| Compound | Symmetry | Case | Functional | Remark | Result |
|---|---|---|---|---|---|
| Ti4MoCu3 | P4/mmm | -0.8% uniaxial strain along [100] | r²SCAN | - | atomic volume 14.8 Å³ per atom |
| Ir7Pd2 | P-31m | - | PET-OMat-S (machine-learned potential) | - | G_VRH 145.1 GPa; aggregate Young's modulus Y (VRH) 372.5 GPa; stiffness matrix element C11 502.4 GPa; stiffness matrix element C12 194.6 GPa; stiffness matrix element C13 165.1 GPa; stiffness matrix element C33 524.0 GPa |
| Ni₂AgIn₂ | P3m1, trigonal | - | PBEsol | - | stiffness matrix element C33 214.5 GPa; stiffness matrix element C44 32.16 GPa; polycrystalline Poisson's ratio ν (Hill average) 0.354; polycrystalline longitudinal sound velocity 4.283 km/s; polycrystalline transverse sound velocity 2.035 km/s; θD from elastic constants 267.0 K |
| BAl₆P₆Sb | R3m, rhombohedral | - | AM05 | doubtful: it includes the strain energy of another functional's geometry | formation energy from the elements -0.28 eV/atom |
| HfSb | P4/nmm, tetragonal | - | BEEF-vdW | - | mean density of states in a window of roughly ±0.2 eV centred on EF 0.563 states/eV per atom; mean Fermi speed 4.993 10⁵ m/s |
| UTcC₂ | Pnma, orthorhombic | strained +3% in shear between [001] and [100] | r²SCAN | - | average distance from each atom to its closest neighbor 2.169 Å; distance from uranium to the closest atom in its first coordination shell 2.349 Å; longest U–X distance (X = first-shell neighbor) 2.504 Å |
| C₄H₈N₂O₂Se | P1̄, triclinic | (010) biaxial strain, ε = +1% | HSE06+D3 | - | atomic volume 10.0 Å³ per atom |
| V11Co | Immm | +2.4% uniaxial strain along [001] | LDA | - | theoretical band gap 0.00 eV |